Pt$_{2}$Pd$_{3}$Fe$_{2}$ (space group C2/m) by hybrid DFT (HSE06) → calculated energy gap 0.00 eV
Ra$_{3}$NBr$_{3}$ (space group C2/m) by r²SCAN+rVV10 → calculated energy gap 1.19 eV
CdN$_{2}$H$_{6}$Br$_{2}$ (space group C2/m) by hybrid DFT (HSE06) → calculated smallest valence-to-conduction band separation at the same k-point 4.60 eV, calculated E$_{g}$ (with SOC) 4.53 eV
NpLiSb$_{2}$O$_{8}$ (space group Cmmm) by DFT (r2SCAN) → total magnetic moment per atom 0.17 μB per atom
Pd$_{9}$MnLa$_{2}$ (space group P4/mmm) by DFT (r2SCAN) (remark: metallic, and in good metals electrons carry most of the heat) → Pugh's ductility index (B/G) 3.13, P-wave velocity V$_{P}$ 4.20 km s⁻¹, S-wave velocity V$_{S}$ 1.99 km s⁻¹, v$_{m}$ 2.24 km s⁻¹, characteristic Debye temperature Θ 257 K, lower limit of lattice thermal conductivity 0.68 W/(m K)
C$_{7}$H$_{7}$N$_{5}$O$_{2}$S (space group P$\bar{1}$) by r²SCAN+rVV10 → hole mass m$_{h}$ at 23 degrees from [110] 2.0 m_e, hole mass m$_{h}$ at 6 degrees from [01$\bar{1}$] 5.6 m_e, hole mass m$_{h}$ at 9 degrees from [1$\bar{1}$$\bar{1}$] 20 m_e
ScNi$_{2}$Ac$_{3}$O$_{9}$ (space group P$\bar{3}$m1) by r²SCAN+U → plasma frequency ω$_{p}$ 0.84 eV, root-mean-square Fermi velocity 2.64 ×10⁵ m/s, ρλ 203 ×10⁻¹⁶ Ω m², smallest intraband plasma frequency 0.68 eV, largest principal plasma frequency 0.91 eV, product of bulk resistivity and mean free path (ρ$_{0λ}$) along the optimal axis 176 ×10⁻¹⁶ Ω m²
Ta5W4Zn (space group P4/mmm) by DFT (r2SCAN) → modulus of rigidity 72.6 GPa, modulus of elasticity 197 GPa, Poisson's ratio ν 0.36, mass density 17 g/cm3, bulk modulus (K) 234 GPa, universal anisotropy index A^U 0.05
Rh$_{5}$FeSc$_{2}$B$_{2}$ (space group P4/mbm) by DFT (r2SCAN) → incompressibility 213 GPa
InAsSe (space group Pnma) by r²SCAN+rVV10 → incompressibility 23 GPa
VGa$_{2}$Br$_{2}$Cl$_{6}$ (space group P$\bar{3}$) by r²SCAN+U+rVV10 → minimum Ga–Cl interatomic distance 2.23 angstrom, minimum Ga–Br interatomic distance 2.25 angstrom, minimum V–Cl interatomic distance 2.50 angstrom
Co$_{2}$AgKCl$_{6}$ (space group C2/c) by hybrid DFT (HSE06) → calculated energy gap 3.64 eV